Computed values

[PET-OMat-S (machine-learned potential)] MgIn2Se4 (I-42m): formation energy = -0.75 eV per atom
[DFT-LDA] orthorhombic B2CoFe (Imm2, no. 44): formation energy = -0.32 eV per atom
[DFT-LDA] stannite Cu2HgGeTe4 (I-42m): formation energy = -0.05 eV per atom
[mBEEF] monoclinic C4KNaPt2Rb2 (Cm, no. 8) (remark: doubtful: the cell isn't fully relaxed): formation energy = -0.15 eV per atom
[HSE06 hybrid DFT] hexagonal GeN2Ni (P63/mmc, no. 194): formation energy = 0.65 eV per atom
[TPSS] Ba2PdLi (R3m) (remark: doubtful: it includes the strain energy of another functional's geometry): formation energy = -0.26 eV per atom
[PBEsol+D3(BJ)] hexagonal Li3P (P63/mmc, no. 194): formation energy = -0.75 eV per atom
[PET-OMat-S (machine-learned potential)] monoclinic CdHg3SSe2Te (Cm, no. 8): formation energy = -0.26 eV per atom
[DFT (PBEsol)] monoclinic AlS4W (C2/m, no. 12): formation energy = -0.72 eV per atom
[DFT (PBEsol)] hexagonal PV (P-6m2, no. 187): formation energy = -0.91 eV per atom [measured: PV (P63/mmc): formation enthalpy -255.2 kJ/mol, or -1.322 eV/atom (298 K)]
[r2SCAN meta-GGA] rhombohedral Br2CaN2Sr3 (R-3m, no. 166): formation energy = -1.50 eV per atom
[DFT-LDA] hexagonal LiPSr (P63/mmc, no. 194): formation energy = -1.05 eV per atom